| Crystal | Space group | System | Theory | Result |
|---|---|---|---|---|
| PtPd4Bi | C2/m | (010) facet, 8.5 Å film | PBEsol | density of states within about 0.2 eV of the Fermi level 0.968 states/eV per atom |
| MoPt2-type WPt2 | - | (010) facet, 3.9 Å film | mTASK | work function 4.99 eV |
| inverse perovskite Ti3InN | - | rhodium dopant on an indium site, 1 in 8 | PBEsol+DMFT | largest lasting moment of a d shell in the paramagnet 0.271 μB; largest instantaneous moment of a d shell 1.615 μB |
| La2Pd3ZnGe4 | P-4m2 | - | r²SCAN | lattice constant a 4.338 Å; lattice constant c 10.37 Å |
| ordered HgS0.25Te0.75 | R3m | indium dopant on a mercury site (site 4 of 4), 1 in 16 | MACE-MPA-0 (machine-learned potential) | substitution energy -0.50 eV |
| Mn3Ir | Pm-3m | (111) facet, 4.1 Å film | MACE-MPA-0 (machine-learned potential) | surface energy 1.95 J/m² |
| ScZr2P | Cmcm | - | LDA | density of states within about 0.2 eV of the Fermi level 1.005 states/eV per atom |
| NbNi2Te2Se | P21/m | free-standing 2D crystal, 2 layers | SCAN+rVV10 | density of states within about 0.2 eV of the Fermi level 0.417 states/eV per atom |
| Pb7S3Se4 | C2/m | - | HSE06 | lattice constant a 7.448 Å; lattice constant b 4.301 Å; lattice constant c 24.73 Å |
| AlSCl | P21/m | zinc dopant on an aluminum site, 1 in 8 | HSE06+D3(BJ) | theoretical widest gap near the Fermi level 3.801 eV; theoretical gap between filled and empty levels 0.908 eV; net spin moment of the cell 1 μB; largest spin moment on one atom 0.451 μB |
| ZrCu2In | - | (110)-oriented slab, about 9 Å thick | PBEsol | density of states within about 0.2 eV of the Fermi level 0.503 states/eV per atom |
| Pt4PdCu4 | I4/mmm | - | PBEsol | density of states within about 0.2 eV of the Fermi level 0.707 states/eV per atom; shear modulus (Hill average) 71.46 GPa; Young's modulus (Hill average) 193.7 GPa; elastic constant C11 346.8 GPa; elastic constant C12 129.6 GPa; elastic constant C13 190.2 GPa |
| CaCu3Si4O12 | Im-3 | - | MACE-MPA-0 (machine-learned potential) | shear modulus (Hill average) 153.4 GPa; Young's modulus (Hill average) 381.5 GPa; elastic constant C11 419.7 GPa; elastic constant C12 161.4 GPa; elastic constant C44 172.2 GPa; highest zone-centre vibration of the computed cell 709.6 cm⁻¹ |
| Ba2NiB2O6 | C2/m | (010) facet, 7.9 Å film | rMS-RPBEl | magnetic moment 0.18 μB per atom |
| Zr3N2 | R-3c | - | r²SCAN | density of states within about 0.4 eV of the Fermi level 0.473 states/eV per atom |
| LaNi3Si2 | P63/mmc | - | SevenNet-l3i5 (machine-learned potential) | volume 15.4 Å³ per atom |